the reaction CH2CH* + O* → CH2C* + OH* on Rh(100) was studied in r2SCAN+rVV10//rev-vdW-DF2 (remark: not checked against measurements), where its surface reaction energy ΔE, each adsorbate in its own cell equals -0.40 eV.